compound, space group, theory, "excess of the minimum direct energy gap over E_g (DFT, TASK functional) [eV]"
Be2PH, No. 6, TASK, 0.02
GeSi4Se4S2, No. 119, TASK, 0.00
La2TiTaO3N3, No. 7, TASK, 0.03
B6Sb, No. 166, TASK, 0.43
Cd5OS4, No. 119, TASK, 0.00
Ba3La4O9, No. 146, TASK, 0.00
half-Heusler LiCdAs, F-43m, TASK, 0.00
HfSn2S4, No. 62, TASK, 0.00
HgCd3As2Br2, No. 10, TASK, 0.04
Sn3GeO4, R3, TASK, 0.06
w-BAs, -, TASK, 1.08
AgCuIn2S4, R3m, TASK, 0.33